## vacancy-ordered double perovskite Rb2SnBr6 (Fm-3m), -2.25% biaxial strain in the (001) plane, other dimensions held
r2SCAN meta-GGA results
effective mass of electrons: 0.33 m_e

## MoMnO4 (Cmmm), at 5 GPa
rSCAN results
near-Fermi-level density of states (DOS, window half-width ≈ 0.2 eV): 0.380 states/eV per atom
electron spin polarization in an energy window around EF: 6.82 %
maximum spin magnetic moment on a single atom: 3.163 Bohr magnetons

## Mg5In2 (C2/m), +2% biaxial strain in the (100) plane
DFT (PBEsol) results
a-axis lattice constant: 15.60 Å
b: 6.275 Å
cell length c: 7.492 Å
mass per unit volume: 3.600 g/cm³
average nearest-neighbor distance ⟨dNN⟩: 2.971 Å
shortest bond length from Mg to its first coordination sphere: 2.953 Å

## KSrZrNbO6 (P4/nmm, tetragonal), (001)-plane biaxial strain: +0.75%
DFT (PBEsol) results
energy relative to the unstrained structure: 1.696 meV/atom
average in-plane stress (tensile positive): 2.965 GPa

## Cd6ZnSeTe6 (Cm, monoclinic)
Stillinger-Weber (force field) results
softest optical mode frequency at q = 0 (negative if unstable): 47.79 cm-1

## Ga4PAs2Sb (Amm2, orthorhombic)
PET-OMat-S (machine-learned potential) results
bulk modulus B: 57 GPa

## ZrCu2Cd (Fm-3m, cubic)
DFT (PBEsol) results
theoretical energy band gap: 0.0 eV

## ScIn2GaN4 (P3m1, trigonal), (0001)-plane biaxial strain: +1.2%
DFT (PBE) results
effective mass of electrons: 0.14 m_e

## 2H-WTe2 (P63/mmc)
PBE0 results
theoretical min. direct gap: 2.177 eV

## LaYNb2O8 (C2)
DFT (PBE) results
remark: doubtful
effective mass of electrons: 1.53 m_e

## CoFeB (Ima2, orthorhombic), (001) in-plane biaxial strain of +1.6%, no out-of-plane cell relaxation
DFT (PBEsol) results
magnetization M: 1.0 μB per atom

## ZrTa2Si3 (P-3m1)
MACE-MPA-0 (machine-learned potential) results
c44: 145.1 GPa